With DD-RSH-CAM, we obtain for a Cr atom occupying a Hf lattice site in HfO2 (P42/nmc) (remark: this method missed its lab check on levels) an E_ZPL (hole capture, initial charge -2) of 4.66 eV, a lattice relaxation energy for hole capture by the -2 charge state of 1.90 eV, an average phonon energy for hole capture in charge state -2 of 51 meV, a HR factor S, lower limit (h⁺ capture, charge state -2) of 37.3, a classical activation energy for non-radiative capture of a hole by the defect with charge -2 of 1.00 eV and an emission maximum assuming radiative hole capture by a center of charge -2 of 2.76 eV. With ωB97M-V//ωB97X-D3(BJ), we obtain for gaseous MgF(NH2) (name: amidofluoromagnesium) an energy change on structural relaxation of the cation after vertical ionization of -0.27 eV and an anion relaxation energy (E_relaxed − E_neutral geometry) of -0.25 eV. Calculations on the gas-phase dissociative electron attachment e⁻ + Mo(SiH3)F5 → MoF5 + SiH3⁻ with r2SCAN-D4//ωB97X-D3(BJ) (remark: not checked against measurements) yield a thermochemical reaction threshold ΔE(0 K) of -0.23 eV. With hybrid DFT (HSE06), we obtain for oxygen vacancy with 2 incorporated hydrogen atoms near the interface of amorphous Al2O3 on amorphous InGaZn4O7 (at a depth of 0.7 Å in amorphous Al2O3 from interface 1) (remark: one site in one model) an integrated spin density in charge state +1 of 1 μB and a largest Hirshfeld-projected spin on any one atom, an O atom, charge state +1 of 0.73 μB. With hybrid DFT (HSE06), we obtain for a Si dangling bond (backed by three Si, a model of the Pb1 centre) with added O near the interface of SiO2/Si(001) interface (0.7 Å on the silicon side of interface no. 2) (remark: one site in one model; the passivant also bonds to other atoms; the defect moves or rebonds away from this site) an integrated spin density in charge state +1 of 0.00 μB, a minimum bond length at the O atom (O–Si bond), charge state +1 of 1.595 angstrom and an IAO atomic charge of O for the defect in charge state +1 of -0.85 e. With ωB97M-V//ωB97X-D3(BJ), we obtain for gaseous MoCp(NH2)2 (name: diamido(cyclopentadienyl)molybdenum) (remark: a ground state's spin is unsure) a N 2p AO contribution to the ionized MO (vertical ionization) of 48 %, a Mo 4d AO contribution to the ionized MO (vertical ionization) of 46 %, a C 2p AO contribution to the ionized MO (vertical ionization) of 4 % and a hole-orbital RMS radius (vertical ionisation) of 1.7 angstrom. With DFT (r2SCAN), we obtain for tungsten at the Σ9 (221)[1-10] symmetric tilt grain boundary in fcc copper (0.77 nm² per solute atom) (remark: this method missed its lab check) an E_seg,min (from a bulk Cu substitutional site, negative if bound) of -0.18 eV. With RPBE on r2SCAN geometries, we obtain for Cr substituting for Ru at the I1 intrinsic stacking fault on (0001) in Ru (P63/mmc) (remark: not checked against measurements; this method finds another magnetic state) a ΔE_seg (site adjacent to the fault plane, nearest position, negative = segregation favored) of 0.054 eV. With r2SCAN+rVV10, we obtain for polar orthorhombic (Pca21) Hf0.5Zr0.5O2 with Al on 6.25% of the cation sites and compensating vacancies on 1.56% of the O sites (zero stress, one Hf15Zr15Al2O63 special quasirandom structure (SQS)) an effective coordination number of Al of 5.0, an average bond distance of Al to its bonded neighbors of 1.899 angstrom, an effective coordination number of Hf of 6.6, an average bond distance of Hf to its bonded neighbors of 2.126 angstrom, an effective coordination number of Zr of 6.5 and an average bond distance of Zr to its bonded neighbors of 2.135 angstrom. Calculations on one Li atom on suspended single-layer 1H-WS2 with two vertically aligned S vacancies, one per face with rev-vdW-DF2 on r2SCAN+rVV10 geometries (remark: the same calculation in r2SCAN+rVV10 missed its lab check; the path crosses beside the opening) yield an energy at the top of the pass-through barrier, relative to the atom far from the sheet of 2.77 eV and an energy of the penetration transition state referenced to the adatom on the pristine sheet of 4.06 eV. Calculations on a free-standing 1.06 nm thick (110) film of IrAl (Pm-3m) (5 atomic layers, with 7.9 N atoms/nm² adsorbed in an ordered layer on the top face, 300 K, current along [1-10]) with PBEsol + non-self-consistent spin-orbit coupling on rescaled r2SCAN geometries (remark: not checked against measurements) yield a width-normalized ballistic conductance of 6.04 G₀/nm, a ballistic Landauer conductance per cross-sectional area G/A of 0.442 ×10¹⁵ S/m², an area-normalized ballistic conductance relative to bulk of 1.44, an electrical conductivity normalized to the bulk value for the same constant relaxation time of 1.03 and a fraction of the adsorbate-free film's ballistic conductance along the same lattice direction of 1.16. Calculations on the gas-phase reaction WCl5 + Si(OOH)(OSiH3)3 → W(OOSi(OSiH3)3)Cl4 + HCl (second reactant: a molecular model of a hydroperoxide; surface modeled: silica) with ωB97M-V//ωB97X-D3(BJ) yield an Eckart-barrier tunneling enhancement factor at the highest saddle point at 100 °C of 1.3, an Eckart-barrier tunneling enhancement factor at the highest saddle point at 200 °C of 1.2, an Eckart-barrier tunneling enhancement factor at the highest saddle point at 300 °C of 1.1 and an Eckart-barrier tunneling enhancement factor at the highest saddle point at 400 °C of 1.1. Calculations on O on N's site next to a vacancy of Ga in wurtzite GaN (P63mc) (charge 0, spin 1, about Cs symmetry, nucleus: Ga with 4 N at 1.93 to 1.94 Å, 1.93 Å from the atom with the most spin, mean of 2 alike) with r2SCAN on HSE06 geometries (remark: the ground state is unsure; the isotropic part lacks core polarization; in a test radical the isotropic part was over 25% off the all-electron value) yield an isotropic hf interaction constant a of ⁶⁹Ga of -49.5 MHz and an axial hyperfine coupling constant b of ⁶⁹Ga (with A∥ = a + 2b) of 1.75 MHz. With rev-vdW-DF2, we obtain for an ordered monolayer of the phosphonic acid C4H11O3P (R-PO(OH)2 → RPO3H* + ½ H2, R = butyl) on bare Co(0001) (3.81 molecules per nm², 1 per cell) a n(gauche) for the tail bonds of 0 per cell, a number of adsorbate–surface bonds averaged over the molecules of 3 per molecule and an average O–Co bond length (molecule–surface) of 2.13 angstrom. Calculations on a slab model of the monoclinic Hf0.5Zr0.5O2 (-101) surface (P21/c, free-standing, 8 cation layers) (alternating Hf/Zr planes, under +1.5% in-plane biaxial strain, no adsorbates) with r2SCAN on r2SCAN+rVV10 geometries (remark: not checked against measurements) yield a surface energy σ (mean of both faces, relative to the equally strained crystal) of 1.46 J m⁻², a formation energy from unstrained monoclinic (P21/c) bulk of 425.6 meV per cation, a bulk energy difference ΔE (equally strained parent crystal minus unstrained monoclinic P21/c) of 15.3 meV per cation and an absolute electrostatic potential energy difference between the vacuum regions on either side of the slab of 0.00 eV. With HSE06 on r2SCAN geometries, we obtain for an In atom (neighbours O at 2.18, 2.19, 2.19, 2.22, 2.23 and 2.23 Å; nearest metal Ga at 3.12 Å; 3.92 Å from the defect) at an O vacancy holding one H (charge 0; as H on metal; the missing O was bonded to 1 In and 2 Ga; nearest metals In at 1.5 Å, Ga at 1.8 Å, Zn at 2.3 Å, Ga at 2.8 Å and Zn at 3.7 Å) in amorphous oxide with a metal composition of In:Ga:Zn = 1:2:1 (remark: a learned potential made the glass; this form is never the stable one in HSE06) a s-orbital spin population in the atom's PAW sphere of -0.001 electrons, a n_p↑ − n_p↓ within the atomic PAW sphere of -0.001 electrons and an on-site d spin population (PAW sphere) of 0.000 electrons.